* amorphous InGaZnO4 of low density (5.24 g/cm³), Zn atom (bonded to 3 O at 1.87 to 1.94 Å), defect-free, quenched sample 6: LAK on r2SCAN geometries (remark: such values missed their lab check; a learned potential made the glass) ⁶⁷Zn quadrupolar coupling constant C_Q 47.9 MHz